Calculated properties

AlCoF6 (R-3, rhombohedral) (on the lattice of IrAlF6) was studied in optB88-vdW, where its magnetization M equals 0.50 μB/atom.
Within GGA-PBEsol, Co6RhRu (Pmm2, orthorhombic) (+1% biaxial strain in the (001) plane) (remark: doubtful) is found to have a total energy per atom referenced to zero strain of 3.019 meV atom⁻¹.
PbSn3Cu2 (Pn-3m, cubic) was studied in PET-OMat-S (machine-learned potential), where its bulk elastic modulus equals 59 GPa.
CrV2TiN4 (Imma, orthorhombic) (Imma order with 46% unlike pairs) was studied in SOGGA, where its magnetization M equals 0.29 μB/atom.
NpNi2Si2 (I4/mmm) was studied in HSE, where its near-Fermi-level density of states (DOS, window half-width ≈ 0.4 eV) equals 0.572 states/eV per atom and its max. atomic spin moment ms equals 3.109 Bohr magnetons.
Cs4MgCdGe2 (C2/m) was studied in HSE, where its computed Eg^dir equals 0.694 eV.
Au2CuGa (P4/mmm) was studied in LDA, where its near-Fermi-level density of states (DOS, window half-width ≈ 0.2 eV) equals 0.280 states/eV per atom and its average vF equals 10.89 10⁵ m/s.
ordered Cd0.4Zn0.6Se (I-4m2, tetragonal) (+3.6% biaxial strain in the (001) plane) was studied in r²SCAN, where its computed VBM–CBM gap equals 1.27 eV.
MoGd2O6 (I-42m, tetragonal) was studied in PBEsol+SOC, where its max. atomic spin moment ms equals 6.741 Bohr magnetons and its maximum absolute site-resolved orbital moment m_orb equals 0.017 Bohr magnetons.
Sc2Ni9Ga (P4/mmm) was studied in SCAN+rVV10, where its computed VBM–CBM gap equals 0.00 eV.
Sn3Y5N8 (R-3m, rhombohedral) was studied in PET-MAD-S 1.6 (machine-learned potential), where its bulk elastic modulus equals 125 GPa.
C6H4BClF3NO2 (C2/c, monoclinic) was studied in LDA, where its directionally averaged hole effective mass (harmonic mean) equals 6.893 m₀.
Within LDA, AuZn2Sn (P4/mmm) is found to have a single-crystal elastic constant C44 of 2.97 GPa.
Within MACE-MPA-0 (machine-learned potential), MoPt3 (Pmmm) is found to have a θD^el of 332.9 K.
Within GGA-PBEsol, Nb2Ir3Co3 (P-6m2) is found to have a magnetization M of 0.07 μB/atom.
Within GGA-PBEsol, Hf4N3 (C2/m, monoclinic) (-3% biaxial strain in the (001) plane, other dimensions held) is found to have a near-Fermi-level density of states (DOS, window half-width ≈ 0.2 eV) of 0.315 states/eV per atom, a total energy per atom referenced to zero strain of 42.67 meV atom⁻¹ and an average in-plane normal stress (+ tensile, − compressive) of -18.89 GPa.
Within r²SCAN, Mn3CoFe6Ni6 (I4mm) (+3% uniaxial strain along [001], other dimensions held) is found to have a near-Fermi-level density of states (DOS, window half-width ≈ 0.4 eV) of 0.669 states/eV per atom, an electron spin polarization in an energy window around EF of -51.08 %, a max. atomic spin moment ms of 3.653 Bohr magnetons, a total energy per atom referenced to zero strain of 8.204 meV atom⁻¹ and a uniaxial stress σ (positive in tension) of 7.372 GPa.
SnSeO (P3_1, trigonal) (+0.5% biaxial strain in the (0001) plane) was studied in GGA-PBEsol, where its volume per atom equals 24.6 Å³/atom.
PdS2Br6 (P-1, triclinic) (on the lattice of PdSe2Br6) was studied in rVV10, where its computed VBM–CBM gap equals 1.10 eV.
Within vdW-DF2, NiTi4InSe8 (F-43m, cubic) (on the lattice of InCr4NiSe8) is found to have a magnetization M of 0.19 μB/atom.
XeC2O4F2 (C2/m, monoclinic) (at 6 GPa) was studied in HSE06+D3(BJ), where its computed Eg^dir equals 4.483 eV.
SnZrHfS6 (R-3, rhombohedral) was studied in rev-vdW-DF2, where its computed VBM–CBM gap equals 0.35 eV.
Ga2CuIr2FeTi2 (I-4, tetragonal) was studied in BLYP (remark: doubtful: it includes the strain energy of another functional's geometry), where its formation energy equals -0.43 eV per atom.
La2Au3Al4Ge (P-4m2) (-3% uniaxial strain along [100]) was studied in HSE12+SOC, where its computed VBM–CBM gap equals 0.00 eV.
Ti2Si (I4/mcm, tetragonal) (on the lattice of Ti2Ge) was studied in r²SCAN, where its average nearest-neighbor distance equals 2.619 Å and its ⟨dNN⟩ (Si site, 10-fold coordination) equals 2.636 Å.
NiBaTe2O8 (R-3, rhombohedral) was studied in r²SCAN, where its magnetization M equals 0.17 μB/atom.
CoAgSn6 (R-3) was studied in GGA-PBEsol, where its unit cell dimension a equals 6.350 Å, its c-axis lattice parameter equals 16.20 Å, its volumetric mass density equals 7.740 g cm⁻³ and its average nearest-neighbor distance equals 2.522 Å.
CuRhCa3 (P2_1/m, monoclinic) (-0.8% biaxial strain in the (100) plane) was studied in GGA-PBEsol (remark: doubtful), where its near-Fermi-level density of states (DOS, window half-width ≈ 0.2 eV) equals 0.369 states/eV per atom.
Within r²SCAN, Pd2Cu2Sn (C2/m) (+1% biaxial strain in the (001) plane) is found to have a near-Fermi-level density of states (DOS, window half-width ≈ 0.2 eV) of 0.372 states/eV per atom, a total energy per atom referenced to zero strain of 0.717 meV atom⁻¹ and an average in-plane normal stress (+ tensile, − compressive) of 0.743 GPa.
Within MS-PBEl, TaScCa2O6 (Fm-3m, cubic) is found to have a computed VBM–CBM gap of 3.51 eV.
Within r2SCAN+rVV10, Sb3Ga3N5As (P3m1, trigonal) (+1% biaxial strain in the (0001) plane, other dimensions held) is found to have a near-Fermi-level density of states (DOS, window half-width ≈ 0.4 eV) of 0.212 states/eV per atom.
BaCu2S2 (I4/mmm) (+1.5% uniaxial strain along [110], other dimensions held) was studied in PBE0, where its computed Eg^dir equals 1.640 eV. In the lab, unstrained BaCu2S2 (α, Pnma) shows a band gap of 2.3 eV.